Computed values

Within PBE+U, Ag2Eu2Pb (P4_2/mnm, #136) is found to have a ΔH_f of -0.36 eV atom⁻¹.
Within GGA-PBE, Ta2Se5 (P2/m) is found to have a ΔH_f of -0.38 eV atom⁻¹.
MoTaTe4 (P-6m2, #187) was studied in DFT-LDA (remark: doubtful: it includes the strain energy of another functional's geometry), where its ΔH_f equals -0.30 eV atom⁻¹.
CrO6VY2 (P4/mmm, #123) was studied in GGA-PBE, where its ΔH_f equals -2.61 eV atom⁻¹.
Within GGA-PBEsol, AlGa2Sb3 (P3m1, #156) is found to have a ΔH_f of -0.13 eV atom⁻¹.
Within GGA-PBE, MoTi (Pm-3m, #221) is found to have a ΔH_f of -0.03 eV atom⁻¹.
RhCu5Al2 (R-3m) was studied in revTPSS (remark: doubtful: it includes the strain energy of another functional's geometry), where its ΔH_f equals -0.23 eV atom⁻¹.
Within GGA-PBEsol, O9Pb3SnTi2 (P4/mmm, #123) is found to have a ΔH_f of -2.03 eV atom⁻¹.
HfO6Pb2Zr (P4mm, #99) was studied in rSCAN (remark: doubtful: it includes the strain energy of another functional's geometry), where its ΔH_f equals -2.74 eV atom⁻¹.
BInN2 (R3, #146) was studied in PET-MAD-S 1.6 (machine-learned potential) (remark: doubtful: it includes the strain energy of another functional's geometry), where its ΔH_f equals -0.25 eV atom⁻¹.
Within r2SCAN meta-GGA, O5SbTa (I4mm, #107) (remark: doubtful: it includes the strain energy of another functional's geometry) is found to have a ΔH_f of -2.08 eV atom⁻¹.
Within GGA-PBEsol, As3Ga2In2Sb (Pm, #6) is found to have a ΔH_f of -0.18 eV atom⁻¹.
Within r2SCAN meta-GGA, iodargyrite (AgI) is found to have a ΔH_f of -0.42 eV atom⁻¹. When it is measured, the formation enthalpy is -61.8 kJ/mol (iodargyrite, 298 K).
O3Se3TeW (Cmm2, #35) was studied in r2SCAN+rVV10 (remark: doubtful: it includes the strain energy of another functional's geometry), where its ΔH_f equals -0.52 eV atom⁻¹.
Ge3O8Ti (P-43m, #215) was studied in GGA-PBE (remark: doubtful: it includes the strain energy of another functional's geometry), where its ΔH_f equals -1.44 eV atom⁻¹.
CrHfN5Ti3 (I4mm, #107) was studied in DFT-LDA (remark: doubtful: it includes the strain energy of another functional's geometry), where its ΔH_f equals -2.10 eV atom⁻¹.
SnCdZnO3 (Imm2) was studied in GGA-PBEsol, where its ΔH_f equals -1.11 eV atom⁻¹.
perovskite KCoF3 (Pm-3m) was studied in DFT-LDA, where its ΔH_f equals -2.44 eV atom⁻¹.
Within rSCAN, F6IrLi (R-3, #148) (remark: doubtful: it includes the strain energy of another functional's geometry) is found to have a ΔH_f of -2.09 eV atom⁻¹.
Within DFT-LDA, PbS5Sn4 (I4/mmm, #139) (remark: doubtful: it includes the strain energy of another functional's geometry) is found to have a ΔH_f of -0.54 eV atom⁻¹.
Within DFT-LDA, MgZnSSe (P3m1) is found to have a ΔH_f of -0.99 eV atom⁻¹.
Within r2SCAN meta-GGA, AlC2CuO6 (R-3, #148) is found to have a ΔH_f of -1.71 eV atom⁻¹.
AlBi2O6Sc (P-6m2, #187) was studied in GGA-PBE, where its ΔH_f equals -1.99 eV atom⁻¹.
ordered HgS0.8Se0.2 (Immm, #71) was studied in PET-MAD-S 1.6 (machine-learned potential), where its ΔH_f equals -0.09 eV atom⁻¹.